DFT results

crystal & symmetry & system & functional & remark & result \\
\hline
orthorhombic AgCs$_{2}$NiO$_{4}$ & Amm2, No. 38 & temperature: 300, mass of: Ag, mass: 197.0 & Boltzmann equation in the hybrid HSE06, with Ag's mass set to 197 & without scattering by spins & mean lattice thermal conductivity at 300 K by the Boltzmann equation in HSE06, with one element's mass changed 2.11 W/(m K); lattice thermal conductivity in its best direction at 300 K by the Boltzmann equation in HSE06, with one element's mass changed 4.93 W/(m K); lattice thermal conductivity in its worst direction at 300 K by the Boltzmann equation in HSE06, with one element's mass changed 0.56 W/(m K); ratio of the best direction's lattice thermal conductivity to the worst's at 300 K by the Boltzmann equation in HSE06, with one element's mass changed 8.76; mean lattice thermal conductivity with one isotope of each element at 300 K by the Boltzmann equation in HSE06, with one element's mass changed 2.15 W/(m K); lattice thermal conductivity along a at 300 K by the Boltzmann equation in HSE06, with one element's mass changed 0.83 W/(m K) \\
rhombohedral MoN$_{4}$Si & R3m, No. 160 & temperature: 300, grain: 20, mass of: Si, mass: 88.9 & Boltzmann equation in the hybrid HSE06, with Si's mass set to 88.9 & - & mean lattice thermal conductivity at 300 K by the Boltzmann equation in HSE06, with one element's mass changed 122.25 W/(m K); lattice thermal conductivity in its best direction at 300 K by the Boltzmann equation in HSE06, with one element's mass changed 133.30 W/(m K); lattice thermal conductivity in its worst direction at 300 K by the Boltzmann equation in HSE06, with one element's mass changed 116.73 W/(m K); ratio of the best direction's lattice thermal conductivity to the worst's at 300 K by the Boltzmann equation in HSE06, with one element's mass changed 1.14; mean lattice thermal conductivity with one isotope of each element at 300 K by the Boltzmann equation in HSE06, with one element's mass changed 144.71 W/(m K); mean width of the phonons, as a share of their frequency, at 300 K by the Boltzmann equation in HSE06, with one element's mass changed 0.37 % \\
rhombohedral Al$_{10}$MgO$_{16}$ & R3m, No. 160 & temperature: 300, grain: 20, mass of: Mg, mass: 65.4 & Boltzmann equation in the hybrid HSE06, with Mg's mass set to 65.4 & - & mean lattice thermal conductivity at 300 K by the Boltzmann equation in HSE06, with one element's mass changed 20.82 W/(m K); lattice thermal conductivity in its best direction at 300 K by the Boltzmann equation in HSE06, with one element's mass changed 20.91 W/(m K); lattice thermal conductivity in its worst direction at 300 K by the Boltzmann equation in HSE06, with one element's mass changed 20.65 W/(m K); ratio of the best direction's lattice thermal conductivity to the worst's at 300 K by the Boltzmann equation in HSE06, with one element's mass changed 1.01; mean lattice thermal conductivity with one isotope of each element at 300 K by the Boltzmann equation in HSE06, with one element's mass changed 21.25 W/(m K); mean width of the phonons, as a share of their frequency, at 300 K by the Boltzmann equation in HSE06, with one element's mass changed 0.83 % \\
rhombohedral CsO$_{3}$Pa & R-3, No. 148 & temperature: 300, mass of: Pa, mass: 180.9 & Boltzmann equation in the hybrid HSE06, with Pa's mass set to 180.9 & - & mean lattice thermal conductivity at 300 K by the Boltzmann equation in HSE06, with one element's mass changed 2.31 W/(m K); lattice thermal conductivity in its best direction at 300 K by the Boltzmann equation in HSE06, with one element's mass changed 3.04 W/(m K); lattice thermal conductivity in its worst direction at 300 K by the Boltzmann equation in HSE06, with one element's mass changed 0.86 W/(m K); ratio of the best direction's lattice thermal conductivity to the worst's at 300 K by the Boltzmann equation in HSE06, with one element's mass changed 3.54; mean lattice thermal conductivity with one isotope of each element at 300 K by the Boltzmann equation in HSE06, with one element's mass changed 2.31 W/(m K); mean width of the phonons, as a share of their frequency, at 300 K by the Boltzmann equation in HSE06, with one element's mass changed 2.70 % \\